| crystal | space group | case | theory | remark | maximum zone-center phonon frequency (no LO-TO splitting) [cm^-1] |
|---|---|---|---|---|---|
| CaCl4 | P-1 | - | PBEsol | without LO-TO splitting | 367 |
| BaCdSe2O6 | R-3 | on the lattice of BaSrSe2O6 | HSE06 | without LO-TO splitting | 802 |
| MgCd2S2Se | Imm2 | at 2 GPa | r2SCAN | without LO-TO splitting | 353 |
| KCu4P3 | R-3m | - | r2SCAN | without LO-TO splitting | 339 |